DFT results

Compound	System	Method	Remark	Result
Ir(MeCp) adsorbed on Ir(100)	-	RPBE//rev-vdW-DF2	the same calculation in rev-vdW-DF2 missed its lab check	E$_{form}$ (ref. Ir(s), CH$_4$(g), H$_2$(g)) 5.71 eV
C substituting for Si close to the interface between SiO$_2$ and 4H-SiC(11$\bar{2}$0)	2.1 Å into the amorphous SiO2 from interface 2, at a site bonded to 4 O, Fermi level at the VBM of 4H-SiC, against graphite and Si	HSE06	one site in one model; includes a wider rearrangement of the stack; involves a charge that breaks a bond of the interface's own; not checked against measurements	E$_f$ (q = -1) 8.91 eV
In substituting for P near the pseudomorphic In$_{0.5}$Ga$_{0.5}$As/InP(001) interface	8.1 Å into the InP from interface 1, at a site bonded to 4 In, Fermi level at the VBM of In0.5Ga0.5As, against tetragonal In and black P	HSE06	one site in one model; a hybrid's energy for a metal is a doubtful reference; not checked against measurements	E$_f$ (q = +1) 2.88 eV; E$_f$ (q = 0) 3.02 eV; E$_f$ (q = -1) 3.49 eV; E$_f$ (q = -2) 4.37 eV
Mo(C$_6$H$_6$) on a tetragonal MoSi$_2$(110) surface terminated by both Mo and Si atoms	-	r²SCAN+rVV10//rev-vdW-DF2	the same calculation in rev-vdW-DF2 missed its lab check	E$_{form}$ (ref. Mo(s), CH$_4$(g), H$_2$(g)) 6.57 eV